Simulation summary

1. CaCoMnGe$_2$ [No. 119], (1 0 0) surface, film thickness 5.9 Å: PBEsol DOS within ~0.2 eV of E$_F$ 0.687 states/eV per atom, highest spin magnetic moment among all atomic sites 3.005 Bohr magnetons
2. MoAl [Fd-3m], (001) surface, 7.7 Å film: r²SCAN+SOC DOS within ~0.2 eV of E$_F$ 0.769 states/eV per atom
3. Mn2AlO6, (10-10) film, about 8 Å thick (on the ordered crystal's own axes): EV93 DOS within ~0.2 eV of E$_F$ 0.307 states/eV per atom, spin polarization P close to the Fermi level 100 %, highest spin magnetic moment among all atomic sites 2.641 Bohr magnetons
4. VMo$_3$ [No. 71], (0 1 0) surface, film thickness 4.4 Å: PBEsol DOS within ~0.2 eV of E$_F$ 1.325 states/eV per atom
5. Ir$_2$Rh, film with its surfaces parallel to the (001) planes, thickness ≈ 11 Å, Ag substituted for the outermost Rh: v2-sregTM DOS within ~0.2 eV of E$_F$ 1.282 states/eV per atom
6. ScAg$_8$ [No. 139]: HSE06 DOS within ~0.2 eV of E$_F$ 0.354 states/eV per atom
7. Cu2InSn [Pmmn], (001) surface, 7.1 Å film: r²SCAN (remark: doubtful) DOS within ~0.2 eV of E$_F$ 0.360 states/eV per atom
8. LaAg3Al [I4mm], (100) surface, 4.3 Å film: HSEsol (remark: doubtful) DOS within ~0.2 eV of E$_F$ 0.607 states/eV per atom
9. Ru$_2$CuAl$_3$ [No. 129], (1 0 0) surface, film thickness 6.3 Å: PBEsol DOS within ~0.2 eV of E$_F$ 0.510 states/eV per atom
10. HfTaCN [No. 156], (11$\bar{2}$0) surface, film thickness 9.3 Å: PBEsol DOS within ~0.2 eV of E$_F$ 0.491 states/eV per atom
11. Ru$_3$PtGa$_4$ [No. 166]: GAM DOS within ~0.2 eV of E$_F$ 0.315 states/eV per atom
12. Hf$_2$TaSe$_4$Te$_2$ [No. 12]: r²SCAN+D3(BJ) DOS within ~0.2 eV of E$_F$ 0.335 states/eV per atom